Simulation summary

harmonic free energies on RPBE//rev-vdW-DF2 gives an adlayer of PF3 on Si-terminated Mo5Si3(110) (1.01 nm² cell) (remark: not checked against measurements; rough, and ignores reactions) an equilibrium adlayer density at 200 °C in 10 Pa PF3 of 0.0 per nm², an equilibrium adlayer density at 300 °C in 10 Pa PF3 of 0.0 per nm² and an equilibrium adlayer density at 400 °C in 10 Pa PF3 of 0.0 per nm².

harmonic free energies on optB88-vdW//rev-vdW-DF2 gives Al-terminated RuAl(100) with an adlayer of NH3 (periodic surface cell of 1.07 square nanometres) (remark: not checked against measurements; rough, and ignores reactions) an equilibrium adlayer density at 200 °C in 10 Pa NH3 of 0.0 per nm², an equilibrium adlayer density at 300 °C in 10 Pa NH3 of 0.0 per nm² and an equilibrium adlayer density at 400 °C in 10 Pa NH3 of 0.0 per nm².

harmonic free energies on RPBE//rev-vdW-DF2 predicts that Al-terminated NiAl(100) with an adlayer of H atoms (periodic surface cell of 1.0 square nanometres) (remark: not checked against measurements; rough, and ignores reactions) has an equilibrium adlayer density at 200 °C in 10 Pa H2 of 0.0 per nm², an equilibrium adlayer density at 300 °C in 10 Pa H2 of 0.0 per nm² and an equilibrium adlayer density at 400 °C in 10 Pa H2 of 0.0 per nm².

harmonic free energies on RPBE//rev-vdW-DF2 predicts that H adatom overlayer on Hf/N-terminated HfN(100) (periodic surface cell of 1.03 square nanometres) (remark: not checked against measurements; rough, and ignores reactions) has an equilibrium adlayer density at 200 °C in 10 Pa H2 of 0.0 per nm², an equilibrium adlayer density at 300 °C in 10 Pa H2 of 0.0 per nm² and an equilibrium adlayer density at 400 °C in 10 Pa H2 of 0.0 per nm².